DFT results

crystal	system	method	remark	result
Si2H6* dissociation to 2 SiH3* on the Si termination of Mo3Si(110)	-	harmonic transition-state theory on RPBE//rev-vdW-DF2	an earlier saddle may be higher	log10 of the reverse rate constant in s⁻¹ at 300 °C, per site at unit coverages 5.5; log10 of the fraction of gas-phase collisions with the surface that lead to reaction at 300 °C -0.1
BH2OC(CF3)(CHC(CF3)(O))* → hfac* + BH2* on Ir(211)	hfac: hexafluoroacetylacetonate	harmonic transition-state theory on rev-vdW-DF2	this method missed its lab check on barriers; a lower path, on which other bonds change too, may exist; the barrier may be far too high, as the path may not begin at the reactant's lowest pose; further bonds break past the saddle	log10 of the reverse rate constant in s⁻¹ at 300 °C, per site at unit coverages 3.9; log10 of the fraction of gas-phase collisions with the surface that lead to reaction at 300 °C 0.0
the reaction CHC* → C2* + H* on Mo(110) precovered with 14.3 O per nm²	1.12 nm² cell	harmonic transition-state theory on r2SCAN+rVV10//rev-vdW-DF2	the same calculation in rev-vdW-DF2 missed its lab check on clean surfaces' barriers; the surface itself rearranges; the layer rearranges into a higher form than its reference, and a lower one may exist; an adsorbed atom has sunk below the surface; the search may have missed a lower arrangement of the layer; no saddle, and the path may rise further	log10 of the reverse rate constant in s⁻¹ at 300 °C, per site at unit coverages -1.9
the reaction SiH4* → SiH3* + H* on Ni/Si-terminated NiSi(111) precovered with 1.9 acac per nm²	1.54 nm² cell, acac: acetylacetonate	harmonic transition-state theory on RPBE//rev-vdW-DF2	-	log10 of the reverse rate constant in s⁻¹ at 300 °C, per site at unit coverages 1.5; log10(reaction probability per collision from the gas) at 300 °C, site blocking by the layer ignored -7.6
Rh(CO)4(ads) → Rh(CO)3(ads) + CO(ads) on Rh(111)	-	harmonic transition-state theory on optB88-vdW//rev-vdW-DF2	the same calculation in rev-vdW-DF2 missed its lab check on barriers; no saddle, as the path falls straight to the products	log10 of the reverse rate constant in s⁻¹ at 300 °C, per site at unit coverages 8.5
reaction Ti(cyclo[CCHCHCHCH])(CH3)2(Cp)* → Ti(CH3)2(Cp)* + cyclo[CCHCHCHCH]* on Si-terminated C54-TiSi2(111)	-	harmonic transition-state theory on RPBE//rev-vdW-DF2	the surface itself rearranges; the path may rise further; only an estimate, as no saddle converged	log10 of the reverse rate constant in s⁻¹ at 300 °C, per site at unit coverages 9.2
dissociation of adsorbed RuO4 into RuO3* and O* on Al-terminated RuAl(100)	-	harmonic transition-state theory on r2SCAN+rVV10//rev-vdW-DF2	the same calculation in rev-vdW-DF2 missed its lab check on barriers; the barrier may be too low, as DFT didn't follow the whole path	log10 of the reverse rate constant in s⁻¹ at 300 °C, per site at unit coverages 5.1; log10 of the fraction of gas-phase collisions with the surface that lead to reaction at 300 °C 0.0
WBr5* + SiCl3* → WBr4* + SiBrCl3* on tetragonal WSi2(112) (Si termination)	-	harmonic transition-state theory on rev-vdW-DF2	this method missed its lab check on barriers; the surface itself rearranges; further bonds break past the saddle	log10 of the reverse rate constant in s⁻¹ at 300 °C, per site at unit coverages 9.1
reaction RuO(cymene)* → Ru(cymene)* + O* on Ru(10-15)	cymene: p-cymene	harmonic transition-state theory on rev-vdW-DF2	this method missed its lab check on barriers; the barrier may be far too high, as the path may not begin at the reactant's lowest pose	log10 of the reverse rate constant in s⁻¹ at 300 °C, per site at unit coverages 3.6
bond scission in SiHBr2* yielding SiBr2* + H* on hexagonal MoSi2(10-11) terminated by Si atoms	-	harmonic transition-state theory on rev-vdW-DF2	this method missed its lab check on barriers; no saddle, as the path falls straight to the products	log10 of the reverse rate constant in s⁻¹ at 300 °C, per site at unit coverages 7.2
dissociation of adsorbed CH2OH into HCHO* and H* on Si-terminated TaSi2(10-12)	-	harmonic transition-state theory on optB88-vdW//rev-vdW-DF2	the same calculation in rev-vdW-DF2 missed its lab check on barriers; the surface itself rearranges	log10 of the reverse rate constant in s⁻¹ at 300 °C, per site at unit coverages 1.0
reaction Al(C2H5)(EtCp)* → Al(C2H5)* + (EtCp)* on Al/Co-terminated CoAl(110)	-	harmonic transition-state theory on rev-vdW-DF2	this method missed its lab check on barriers; the saddle has no imaginary mode on a rigid slab	log10 of the reverse rate constant in s⁻¹ at 300 °C, per site at unit coverages 7.9